DFT results

r²SCAN gives an O atom (bonded to 1 In and 2 Zn; 2.81 Å from the defect) at an O vacancy holding one H (charge +1; as H on metal; the missing O was bonded to 3 In and 1 Ga; nearest metals In at 2.2 Å, Ga at 2.3 Å, In at 2.3 Å, In at 2.7 Å and Ga at 3.6 Å) in amorphous InGaZnO4 (remark: not checked against measurements; a learned potential made the glass; without the cell's charged background, about 0.2 eV higher per unit of positive charge; with the core hole its sign may differ) an initial-state O 1s binding-energy shift (relative to its element's mean in the defect-free film) of -0.68 eV and an initial-state O 1s binding-energy shift (relative to the same atom without the defect) of 0.04 eV. transition-state theory on HSE06-D3(BJ)//r²SCAN+rVV10 gives the reaction [C4H12NSi]* + RuCpEt(CO)2 → [C4H12NSi]Ru(C5H5)Et(CO)* + CO (RuCpEt(CO)2 = dicarbonyl(cyclopentadienyl)(ethyl)ruthenium) at a full inhibitor layer of bis(dimethylamino)dimethylsilane (bound by SiMe2(NMe2)2 + H* → SiC4H12N* + C2H7N; 0.7 per nm²) on methylated amorphous SiO2 (a model of SiOCH), with 2.8 Si-CH3 and 1.4 OH per nm² (1.45 nm² cell, gas at 10 Pa) (remark: not checked against measurements; from a constrained structure, not a true saddle; one patch of a glass that a learned potential made; the slab may have a lower form; with estimated vibrations) a log10 of the net rate per site in s⁻¹, ignoring competing reactions (150 °C) of -25.1, a log10 of the net rate per site in s⁻¹, ignoring competing reactions (250 °C) of -20.6 and a log10 of the net rate per site in s⁻¹, ignoring competing reactions (350 °C) of -17.6. PBEsol gives a 5-atom Au cluster on Ru(0001), with a full layer of H in fcc hollows (lowest form found, unreacted with the surface) (remark: the same calculation in r2SCAN+rVV10 missed its lab check; rests on an intact structure that is metastable against reacting with the surface) a binding energy per atom against isolated adatoms (positive if bound) of 0.64 eV, an energy to detach one atom as an isolated adatom of 0.57 eV, an energy per atom relative to the bulk metal of 0.82 eV, a binding energy per atom against free atoms (positive if bound) of 2.91 eV and an energy to split into adsorbed clusters of 3 and 2 atoms of 1.40 eV. rev-vdW-DF2 predicts that an ordered monolayer of the amine C8H19N (R-NH2 → RNH2*, R = octyl) on bare monoclinic HfO2(001) (remark: this kind of calculation missed its lab check; at one density or more, includes a rearrangement of the surface) has a packing density with the lowest energy per molecule (out of 2.53 and 3.79) of 2.53 molecules/nm².